{"compound": "Mg3Pd12Al", "space_group": "P4/mmm", "method": "r2SCAN meta-GGA", "Pd 4d PDOS at EF (states/eV/Pd atom)": 0.97, "Al 3p PDOS at EF (states/eV/Al atom)": 0.17}
{"compound": "LaInSnGe", "space_group": "Pmmm", "method": "r2SCAN meta-GGA", "Ge 4s PDOS at EF (states/eV/Ge atom)": 0.042, "Ge 4p PDOS at EF (states/eV/Ge atom)": 0.54}
{"compound": "tetragonal Sr2Pt4Zn3Sb", "space_group": "P-4m2", "method": "r2SCAN meta-GGA", "Sr 4d PDOS at EF (states/eV/Sr atom)": 0.29, "Pt 5d PDOS at EF (states/eV/Pt atom)": 0.20, "Zn 3d PDOS at EF (states/eV/Zn atom)": 0.008, "Sb 5s PDOS at EF (states/eV/Sb atom)": 0.029, "Sb 5p PDOS at EF (states/eV/Sb atom)": 0.65}
{"compound": "rhombohedral GaZr4S8", "space_group": "R-3m", "method": "r2SCAN+rVV10", "Ga 4s PDOS at EF (states/eV/Ga atom)": 0.083, "Ga 4p PDOS at EF (states/eV/Ga atom)": 0.017, "Zr 4d PDOS at EF (states/eV/Zr atom)": 0.70, "S 3p PDOS at EF (states/eV/S atom)": 0.091}
{"compound": "BaCu5Au7", "space_group": "Imm2", "method": "r2SCAN meta-GGA", "Ba 5d PDOS at EF (states/eV/Ba atom)": 0.28, "Cu 3d PDOS at EF (states/eV/Cu atom)": 0.078, "Au 5d PDOS at EF (states/eV/Au atom)": 0.058}
{"compound": "rhombohedral Ca3RuO6", "space_group": "R-3", "method": "r2SCAN meta-GGA", "Ca 3d PDOS at EF (states/eV/Ca atom)": 0.059, "Ru 4d PDOS at EF (states/eV/Ru atom)": 1.85, "O 2p PDOS at EF (states/eV/O atom)": 0.44}
{"compound": "orthorhombic La3IrSb", "space_group": "Pnma", "method": "r2SCAN+rVV10", "La 5d PDOS at EF (states/eV/La atom)": 0.62, "La 4f PDOS at EF (states/eV/La atom)": 0.056, "Ir 5d PDOS at EF (states/eV/Ir atom)": 0.14, "Sb 5s PDOS at EF (states/eV/Sb atom)": 0.011, "Sb 5p PDOS at EF (states/eV/Sb atom)": 0.094}
{"compound": "orthorhombic NiRuZnGe", "space_group": "Pmmm", "method": "r2SCAN meta-GGA", "Ni 3d PDOS at EF (states/eV/Ni atom)": 0.44, "Ru 4d PDOS at EF (states/eV/Ru atom)": 0.61, "Zn 3d PDOS at EF (states/eV/Zn atom)": 0.011, "Ge 4s PDOS at EF (states/eV/Ge atom)": 0.063, "Ge 4p PDOS at EF (states/eV/Ge atom)": 0.27}
{"compound": "tetragonal Pd5Cu2Au", "space_group": "I4/mmm", "method": "r2SCAN meta-GGA", "Pd 4d PDOS at EF (states/eV/Pd atom)": 0.97, "Cu 3d PDOS at EF (states/eV/Cu atom)": 0.14, "Au 5d PDOS at EF (states/eV/Au atom)": 0.30}
{"compound": "orthorhombic Ca8In2Al", "space_group": "Immm", "method": "r2SCAN meta-GGA", "Ca 3d PDOS at EF (states/eV/Ca atom)": 0.32, "In 5s PDOS at EF (states/eV/In atom)": 0.004, "In 5p PDOS at EF (states/eV/In atom)": 0.17, "Al 3p PDOS at EF (states/eV/Al atom)": 0.17}
{"compound": "rhombohedral Y4Cu2AgAl", "space_group": "R-3m", "method": "r2SCAN meta-GGA", "Y 4d PDOS at EF (states/eV/Y atom)": 0.84, "Cu 3d PDOS at EF (states/eV/Cu atom)": 0.12, "Ag 4d PDOS at EF (states/eV/Ag atom)": 0.039, "Al 3p PDOS at EF (states/eV/Al atom)": 0.46}
{"compound": "rhombohedral Rb2Ni3InF12", "space_group": "R-3m", "method": "r2SCAN+U", "Ni 3d PDOS at EF (states/eV/Ni atom)": 0.067, "In 5s PDOS at EF (states/eV/In atom)": 0.00, "In 5p PDOS at EF (states/eV/In atom)": 0.00, "F 2p PDOS at EF (states/eV/F atom)": 0.018}
{"compound": "tetragonal Li15MgCd4", "space_group": "P4/mmm", "method": "r2SCAN meta-GGA", "Cd 4d PDOS at EF (states/eV/Cd atom)": 0.004}
{"compound": "orthorhombic La3Pt4Sb4", "space_group": "Immm", "method": "r2SCAN meta-GGA", "La 5d PDOS at EF (states/eV/La atom)": 0.44, "La 4f PDOS at EF (states/eV/La atom)": 0.050, "Pt 5d PDOS at EF (states/eV/Pt atom)": 0.19, "Sb 5s PDOS at EF (states/eV/Sb atom)": 0.017, "Sb 5p PDOS at EF (states/eV/Sb atom)": 0.16}
{"compound": "orthorhombic Hf2ZrFe4Si4", "space_group": "Immm", "method": "r2SCAN meta-GGA", "Hf 5d PDOS at EF (states/eV/Hf atom)": 0.42, "Zr 4d PDOS at EF (states/eV/Zr atom)": 0.56, "Fe 3d PDOS at EF (states/eV/Fe atom)": 0.66, "Si 3p PDOS at EF (states/eV/Si atom)": 0.13}
{"compound": "tetragonal CaPd9Bi2", "space_group": "P4/mmm", "method": "r2SCAN meta-GGA", "Ca 3d PDOS at EF (states/eV/Ca atom)": 0.075, "Pd 4d PDOS at EF (states/eV/Pd atom)": 0.18, "Bi 6s PDOS at EF (states/eV/Bi atom)": 0.033, "Bi 6p PDOS at EF (states/eV/Bi atom)": 0.34}